DFT results

Formula, System, Theory, Remark, "Solute binding energy relative to a substitutional site in bulk Rh, negative if bound [eV]"
silicon at the Σ7 (321)[-111] symmetric tilt grain boundary in fcc rhodium, "one solute per 0.81 nm² of GB, occupying the Rh site that is most compressed", r²SCAN, this method missed its lab check, -0.06
Cu at the coincidence interface of Rh(111) with N-terminated TiN(111), "substituting on the most open Rh site, one solute atom per 1.00 nm², matched at 16:13 surface cells, rotated by 13.9°, TiN strained by -0.4% and -0.4%", r²SCAN, "not checked against measurements; an idealized interface, with no sites tried inside the TiN", -0.12